Calculated properties

gaseous BMe2(SMe), name: (methanethiolato)dimethylborane | binary-encounter-Bethe (BEB) theory on G0W0 levels//ωB97X-D3(BJ) (remark: not checked against measurements) | total electron impact ionisation cross-section at 10 eV: 0.0795 Å² | total electron impact ionisation cross-section at 12 eV: 0.694 Å² | total electron impact ionisation cross-section at 15 eV: 2.30 Å² | total electron impact ionisation cross-section at 20 eV: 6.09 Å² | total electron impact ionisation cross-section at 30 eV: 11.3 Å² | total electron impact ionisation cross-section at 50 eV: 15.1 Å²
a-In-Zn-O (cation ratio In:Zn = 1:2), O atom (bonded to 1 In and 3 Zn; 3.68 Å from the defect) at interstitial H (charge +1; as a hydroxyl; nearest metals Zn at 2.2 Å, In at 2.5 Å, In at 2.7 Å, Zn at 2.8 Å and Zn at 2.9 Å) | HSE06 on r²SCAN geometries (remark: such values missed their lab check; a learned potential made the glass) | ¹⁷O quadrupolar coupling constant C_Q: -3.15 MHz
the CsCl-type RuAl(110) / 7 atomic planes of N-terminated rock-salt TaN(111) / CsCl-type RuAl(110) junction, listed from the bottom up, matched at 8:12:8 surface cells, strained by up to 3%, each crystal's close-packed rows turned from the last one's by 7° then 7° | DFT (r2SCAN) (remark: this method missed its lab check; an idealized interface; a layer is distorted or partly rebuilt; counted to the lower form of the bare face; it has moments that may be an artifact) | adhesion work of the lower RuAl–TaN interface: 1.68 J m-2
a-Ga-Zn-O (cation ratio Ga:Zn = 1:1), O atom (bonded to 1 Ga and 2 Zn; 2.80 Å from the defect) at an O vacancy holding two H (charge +2; as one H on metal and a hydroxyl; the missing O was bonded to 2 Ga and 1 Zn; nearest metals Ga at 1.8 Å, Zn at 2.2 Å, Ga at 2.9 Å, Zn at 3.1 Å and Ga at 3.2 Å) | LAK on r²SCAN geometries (remark: such values missed their lab check; a learned potential made the glass) | ¹⁷O quadrupolar coupling constant C_Q: 4.42 MHz
Hf0.5Zr0.5O2:Ca (Pca2₁, 6.25% cation-site substitution, 3.12% of O sites vacant for charge balance), (001) film at 0% biaxial strain, one quasi-random Hf15Zr15Ca2O62 cell, uniform polarization reversal with oxygen crossing the cation planes, through Pbcm | r²SCAN+rVV10 | mean anion displacement between the two polarization states, relative to the cations: 0.703 Å | effective charge per anion over the polarisation reversal path: -1.99 e
wurtzite gallium nitride, Sc–N defect pair (Sc_Ga–N_i), net spin 1 μB at charge 0 and 0 μB at charge -1 | hybrid DFT (HSE06) | mass-weighted lattice relaxation ΔQ between the 0 and -1 charge states: 3.26 amu^½ Å | largest single-atom relaxation between charge states 0 and -1: 0.49 Å
cubic CoSi2 (cobalt disilicide) in Fm-3m, cubic, random distribution of Cu on the Co sublattice, 12.1 per 100 lattice sites, or 36% of the Co sites | DFT (PBEsol) | density ρ: 4.97 g/cm^3 | volumetric strain with respect to the ideal crystal with an equal number of sites (error bar of at least 0.5 percentage points): 3.9 %
2H-tungsten diselenide, P incorporated on the Se sublattice (P_Se), net spin 1 μB at charge 0 and 0 μB at charge -1 | hybrid DFT (HSE06) (remark: such values missed their lab check) | structural relaxation energy of the q = 0 state from the atomic positions of the q = -1 state: 0.02 eV | Huang-Rhys parameter for charge state 0, from the relaxed geometry of charge state -1: 1.7 | effective vibrational quantum ħΩ at charge 0 along the generalized coordinate Q between charge states 0 and -1: 13 meV | structural relaxation energy of the q = -1 state from the atomic positions of the q = 0 state: 0.04 eV | Huang-Rhys parameter for charge state -1, from the relaxed geometry of charge state 0: 2.2 | effective vibrational quantum ħΩ at charge -1 along the generalized coordinate Q between charge states 0 and -1: 17 meV
cleavage by HF2⁻ with NH4⁺ of the Si–O bond of Si(NH2)3–OSiH3, a silicon oxynitride cluster, in aqueous medium, 3 further explicit waters, etchant at 1 mol/L, its parts already together, associative path | PBE0-D3(BJ)/SMD//B3LYP-D4 (remark: this method missed its lab check) | Gibbs free energy of the reactant complex relative to the separated reactants at 25 °C: 10.1 kJ/mol | ΔG‡(TS1) vs. separated reactants (Si–F formation, 25 °C): 21.4 kJ/mol | free energy of intermediate 1 (adduct) at 25 °C with respect to the separated reactants: -36.0 kJ/mol | Gibbs free energy of the second transition state (H transfer) relative to the separated reactants at 25 °C: -26.5 kJ/mol | Gibbs free energy of the second intermediate (adduct) relative to the separated reactants at 25 °C: -27.3 kJ/mol | ΔG(25 °C) for separated reactants → TS3 (H transfer accompanying Si–O formation): 11.1 kJ/mol
aqueous cleavage of the Si-As bond of SiH2(OH)-AsH2 (a cluster model of arsenic-doped silicon) by F⁻ with NH4⁺, 3 further explicit waters, etchant at 1 mol/L, its parts already together, associative path | LC-ωPBE-D3(BJ)/SMD//B3LYP-D4 (remark: this method missed its lab check) | Δ‡G at 25 °C (greatest increase from the reactants or any preceding local minimum): 44.7 kJ/mol | log₁₀(k_TST/s⁻¹) per bond (25 °C, [preassociated etchant] = 1 M): 5.0
gas-phase dissociative electron attachment e⁻ + Ti(NEt2)4 → Ti(NEt2)3 + NEt2⁻ | PBE0-D3(BJ)//ωB97X-D3(BJ) (remark: not checked against measurements) | reaction threshold energy from thermochemistry at 0 K: 2.59 eV
dissociation CH3* → CH2* + H* on the mixed Al/Ir-terminated IrAl(110) surface precovered with 7.8 CH3 per nm², 1.02 nm² cell | optB88-vdW//rev-vdW-DF2 (remark: the same calculation in rev-vdW-DF2 missed its lab check on clean surfaces' barriers) | activation energy from the adsorbed reactant: 0.73 eV | reverse E_a relative to isolated adsorbed products: 0.93 eV | ΔΔE_TS (covered − clean, each vs. gas phase): 1.29 eV
hexagonal Zr (zirconium) in P6_3/mmc, hexagonal, Be dissolved | RPBE on r²SCAN geometries (remark: the same calculation in r2SCAN missed its lab check on differences between solutes) | Q_vac (equilibrium, from the most stable site): 2.95 eV
wurtzite aluminum nitride in P6_3mc, hexagonal, Y–N defect pair (Y_Al–N_i), charge 0, spin 1/2, about Cs symmetry, nucleus: Y with 6 N at 2.16 to 2.86 Å, part of the defect, 2.28 Å from the atom with the most spin | DD-PBE0 on HSE06 geometries (remark: the isotropic part lacks core polarization) | A_iso(⁸⁹Y): 8.79 MHz | A_dip(⁸⁹Y) (A∥ = A_iso + 2A_dip): -6.58 MHz
α-cristobalite SiO2(101) with 4.9 single silanols per nm², reaction O-SiH(NMe2)2* + tBuOH → O-SiH(NMe2)(OtBu)* + HNMe2 (co-reactant's ligand exchange; following O-H* + SiH(NMe2)3 → O-SiH(NMe2)2* + HNMe2; the grafted Si is bonded to one O of the surface), 1.63 nm² cell | transition-state theory on HSE06-D3(BJ)//r²SCAN+rVV10 with a ωB97M-V cluster correction (remark: r2SCAN+rVV10 missed its lab check on barriers; a higher saddle may lie on the way) | log10(k/s⁻¹) from the adsorbed state at 100 °C: -6.2 | log10(k/s⁻¹) from the adsorbed state at 200 °C: -2.4 | log10(k/s⁻¹) from the adsorbed state at 300 °C: 0.0 | log10(k/s⁻¹) from the adsorbed state at 400 °C: 1.7
2H-molybdenum diselenide, Pt incorporated on the Mo sublattice (Pt_Mo) | r²SCAN+rVV10 | Q_Bader(Pt), q = +1: -0.08 e | Q_Bader(Pt), q = -1: -0.07 e | Q_Bader(Pt), q = -2: -0.07 e
the reaction Ru(cymene)(tmm)* + O* → Ru(cyclo[C(CH(CH3)2)CHCHC(CH2)CHCH])(tmm)* + OH* on Ru(0001) precovered with 7.5 O per nm², 1.59 nm² cell, cymene: p-cymene, tmm: trimethylenemethane | optB88-vdW//rev-vdW-DF2 (remark: the same calculation in rev-vdW-DF2 missed its lab check on clean surfaces' barriers) | activation barrier from reactants adsorbed at infinite separation: 1.54 eV
reaction Al(N(CH3)2)2F* → Al(N(CH3)2)F* + N(CH3)2* on Al-terminated D023-ZrAl3(110) | RPBE//rev-vdW-DF2 (remark: this method puts whole depositions too far uphill) | reaction energy at infinite separation of the adsorbed species: -0.24 eV
cubic yttria in Ia-3, cubic, N–vacancy defect pair (N_O–V_Y), charge 0, spin 1, on the Y site with 6 O at a mean 2.28 Å, about C1 symmetry, nucleus: O with 4 Y at 2.29 to 2.31 Å, 3.06 Å from the atom with the most spin | r²SCAN on HSE06 geometries | e²qQ/h for ¹⁷O: 0.98 MHz | local spin population from Voronoi analysis: 0.016 electrons
SrF2(111) surface, ligand transfer F* + Hacac → acac* + HF, which hands acac to a top Sr atom (originally bonded to 7 F), 1.29 nm² cell | r²SCAN+rVV10 (remark: the saddle may be that of another motion) | oxygen-strontium distance in the transition-state geometry, for the bond that forms: 3.22 Å | hydrogen-fluorine distance in the transition-state geometry, for the bond that forms: 0.94 Å | hydrogen-oxygen distance in the transition-state geometry, for the bond that breaks: 2.26 Å | lower limit of the imaginary vibrational frequency at the transition state: 174 cm⁻¹
a-InGaZnO (In:Ga:Zn = 1:2:1), O atom (bonded to 2 Ga and 1 Zn; 2.45 Å from the defect) at interstitial H (charge -1; as a hydroxyl; nearest metals Ga at 2.3 Å, Ga at 2.3 Å, Zn at 2.8 Å, Zn at 3.0 Å and In at 3.0 Å) | HSE06 on r²SCAN geometries (remark: such values missed their lab check; a learned potential made the glass; metals trap two of the electrons, and in HSE06 such forms are almost never as stable as charge +1; includes a lasting rearrangement of the glass) | ¹⁷O quadrupolar coupling constant C_Q: 4.62 MHz
reaction Sc(Me-amd)Cp2* → ScCp2* + Me-amd* on Al/Sc-terminated Al3Sc(111) precovered with 10.3 Sc per nm², 2.03 nm² cell, Me-amd: N,N'-dimethylacetamidinate | harmonic transition-state theory on optB88-vdW//rev-vdW-DF2 (remark: the same calculation in rev-vdW-DF2 missed its lab check on clean surfaces' barriers; the program warned about an electronic state; an adsorbate's ring lies on the surface, and has nearly left its metal; an adsorbed state may be short-lived; it may split as it lands; the barrier may be far too high, as the path may not begin at the reactant's lowest pose; may be too fast, as any rise to the separated fragments isn't counted) | log10 of the forward rate coefficient in s⁻¹ at 200 °C: 1.9 | log10 of the forward rate coefficient in s⁻¹ at 300 °C: 3.9 | log10 of the forward rate coefficient in s⁻¹ at 400 °C: 5.3
hexagonal germania, Ti_i diffusion, path: the lowest for long-range travel, charge +2 | DFT (PBEsol) (remark: not checked against measurements) | lowest principal value of the migration dipole tensor, P_saddle − ⟨P_ground⟩ with the ground state averaged over its orientations (positive when it dilates the lattice): -8.3 eV | ΔP_2 (ΔP_1 ≤ ΔP_2 ≤ ΔP_3), principal values of the saddle-point elastic dipole minus the orientation-averaged ground-state dipole, positive = expansive: -4.4 eV | ΔP_max, largest principal elastic dipole of the transition state after subtracting the orientation-averaged ground-state dipole (positive for dilatation of the crystal): 2.4 eV
cubic boron arsenide, C–H defect pair (C_As–H_i), charge 0, C3v symmetry, local vibrational mode: the 2nd highest of 9, shared by the defect's H and C, 2-fold degenerate | DFT (r2SCAN) | ¹²C→¹³C isotope shift of the harmonic frequency for the defect's C atom: -8.0 cm⁻¹
Hf0.5Zr0.5O2:Lu (Pca2₁, 6.25% cation-site substitution, 1.56% of O sites vacant for charge balance), clamped to the polar phase's (001) plane at -2% biaxial strain, in its own lowest orientation, one quasi-random Hf15Zr15Lu2O63 cell | HSE06 on r²SCAN+rVV10 geometries (remark: not checked against measurements) | energy relative to the polar orthorhombic Pca2_1 film: -28.9 meV per formula unit
tetragonal AlGaSb2 in P-4m2, tetragonal, Pd incorporated on the Al sublattice (Pd_Al), an ordered alloy, in the growth that favours it most, with chemical potentials relative to the elements of -1.36 eV for Pd and -0.48 eV for Al | r²SCAN+rVV10 with HSE06 band edges (remark: not checked against measurements) | defect formation energy of the 0 charge state for E_F at the valence band edge: 2.58 eV | defect formation energy of the -1 charge state for E_F at the valence band edge: 3.00 eV | defect formation energy of the -2 charge state for E_F at the valence band edge: 3.90 eV | defect formation energy of the -3 charge state for E_F at the valence band edge: 5.34 eV | defect formation energy E^f for a mid-gap Fermi level: 2.45 eV
a-In-Ga-O (cation ratio In:Ga = 3:1), O atom (bonded to 3 In; 3.94 Å from the defect) at an O vacancy (charge +2; the missing O was bonded to 2 In and 1 Ga; nearest metals Ga at 2.3 Å, In at 2.5 Å, In at 2.5 Å, Ga at 2.6 Å and In at 2.9 Å) | DFT (r2SCAN) (remark: such values missed their lab check; a learned potential made the glass) | ¹⁷O quadrupolar coupling constant C_Q: 2.82 MHz | asymmetry η_Q of the quadrupole coupling tensor: 0.81
Ca adatom on free-standing 1L 1H-MoSe2 with a V_Mo + 3V_Se defect complex of adjacent sites, cut from the upper face, where it lands from below | r²SCAN+rVV10 | QTAIM charge of Ca: 1.44 e | m_Hirshfeld(Ca): 0.00 μB | total magnetic moment: 0.0 μB | distance of closest approach between Ca and Se atoms: 2.77 Å | distance of closest approach between Ca and Mo atoms: 3.10 Å
orthorhombic Ni2Si (dinickel silicide) in Pnma, orthorhombic, Cr incorporated on the Ni sublattice (Cr_Ni), the lowest of the inequivalent sites, rich limits set by the pure elements or spontaneous vacancies, ignoring other compounds | PBEsol on r²SCAN geometries (remark: not checked against measurements) | defect formation energy of dissolved Cr, Ni-rich chemical potentials, bulk Cr reference: 1.13 eV | defect formation energy of dissolved Cr, Si-rich chemical potentials, bulk Cr reference: 0.19 eV
splitting of surface-bound Al(CH3)2Cl into surface-bound Al(CH3)2 and Cl on the Al/Ni-terminated (110) face of NiAl already carrying 7.5 CH3 adsorbates per square nanometer, 0.94 nm² cell | rev-vdW-DF2 (remark: this method puts whole depositions too far uphill; an adsorbed state may be short-lived; the layer rearranges into a higher form than its reference, and a lower one may exist; the layer has a lower arrangement that the search missed) | reaction energy at infinite separation of the adsorbed species: 0.00 eV
5-coordinate surface site on α-AlF3(01-12), reaction Al* + 3 F* + 3 Hdmae(g) → Al vacancy + Al(dmae)3(g) + 3 HF(g) (dmae = 2-dimethylaminoethoxide) at a top Al atom (originally bonded to 5 F), 1.92 nm² cell | HSE06-D3(BJ)//r²SCAN+rVV10 (remark: r2SCAN+rVV10 missed its lab check on which materials etch) | total reaction energy per atom removed: 5.03 eV
the second transition state in the aqueous oxidation of the In-As bond of InCl2(H2O)-AsH2 (a cluster model of InAs) by H2O2, 3 further explicit waters, etchant at 1 mol/L, multistep oxidation; at this point: In-As breaks | B3LYP-D4/C-PCM | interatomic distance r(In-As) for the bond to the departing group: 3.259 Å | abs(ν_imag): 39 cm⁻¹